Rh3Te2 (No. 11) / DFT (r2SCAN) / average volume of rhodium atoms by Bader partitioning 16.9 Å³ / average volume of tellurium atoms by Bader partitioning 24.8 Å³
Ca2Pd3ZnSn4 (No. 115) / DFT (r2SCAN) / electronic DOS at the Fermi energy 0.42 per eV per atom